Simulation summary

Within r2SCAN+rVV10, the polar Pca2₁ phase of ZrO2 with 12.5 cat.% Sc and compensating vacancies on 3.12% of O sites ((001) epitaxial film, -2% biaxial strain, alloy modeled by one Zr28Sc4O62 SQS) (remark: the polar phase is strongly distorted) is found to have an effective coordination number of Sc of 6.3, an average first-shell bond length of Sc of 2.122 Å, an effective coordination number of Zr of 6.6, an average first-shell bond length of Zr of 2.127 Å, an effective coordination number of O of 3.5 and an average first-shell bond length of O of 2.128 Å.
the polar Pca2₁ phase of Hf0.75Zr0.25O2 with 12.5 cat.% Sc and compensating vacancies on 3.12% of O sites (fully relaxed, single Hf21Zr7Sc4O62 SQS) was studied in r2SCAN+rVV10, where its effective coordination number of Sc equals 6.2, its average first-shell bond length of Sc equals 2.135 Å, its effective coordination number of Hf equals 6.6, its average first-shell bond length of Hf equals 2.125 Å, its effective coordination number of Zr equals 6.5 and its average first-shell bond length of Zr equals 2.138 Å.